DFT results

Calculations on intermetallic ZrTiMn4 (F-43m) with DFT (PBEsol) (remark: without LO-TO splitting) yield a highest optical phonon frequency at Γ of 359 cm^-1. Calculations on Al4Fe3MnY2C2 (Fmmm) with DFT (r2SCAN) yield a formation energy from the elements of -0.22 eV/atom. Calculations on wurtz-stannite Cu2MgSiSe4 (uniaxial strain ε = +1.2% along [010]) with HISS+SOC yield a computed Eg^dir of 2.560 eV. With SevenNet-0 (machine-learned potential), we obtain for Mg7ZnSi4 (magnesium zinc silicide) (P-43m) a B0 of 59 GPa. With DFT (r2SCAN), we obtain for dibismuth tetroxide (C2/c) (uniaxially strained by -2.4% along [100], zero transverse strain) a ⟨dNN⟩ of 2.097 Å, a shortest Bi nearest-neighbour distance of 2.059 Å and a longest Bi–neighbour distance in the first coordination sphere of 2.301 Å. With PET-OMAD-S (machine-learned potential), we obtain for intermetallic Au3InSnBi (R3) (+5.4% shear, axes [11-20] and [1-100]) a strain energy per atom of 1.458 meV/atom and a shear stress of 0.317 GPa. Calculations on intermetallic LaPd2Ga (P6_3/mmc) (constrained to the ScPd2Ga lattice) with mBEEF yield an electronic density of states near the Fermi level (within about 0.2 eV) of 0.420 states/eV per atom. With CHGNet 0.3.0 (machine-learned potential), we obtain for elemental manganese (R-3m) a lowest zone-centre optic mode frequency (negative when imaginary) of 61.34 cm^-1. Calculations on BaMnGa2Ge (barium manganese gallium germanide) (P4/mmm) ((100) biaxial strain, ε = -1.2%) with DFT (PBEsol) yield an electronic density of states near the Fermi level (within about 0.2 eV) of 0.388 states/eV per atom, a strain energy per atom of 4.322 meV/atom and an average in-plane stress (tensile positive) of -2.956 GPa. With DFT (r2SCAN), we obtain for SrAs2O6 (C2/m) (constrained to the SrV2O6 lattice) a lowest zone-centre optic mode frequency (negative when imaginary) of 70.49 cm^-1, an average ε∞ of 3.558 and a mean long-wavelength refractive index of 1.886. Calculations on intermetallic CaZrIr2 (P4/mmm) ((001) biaxial strain, ε = -1.5%) with SOGGA (remark: doubtful) yield an electronic density of states near the Fermi level (within about 0.2 eV) of 0.347 states/eV per atom and an average Fermi velocity of 6.527 10⁵ m/s. With DFT (r2SCAN), we obtain for intermetallic Au4CuSn (Cmmm) a λe-ph of 0.613 and an electron MFP at 300 K of 7.931 nm.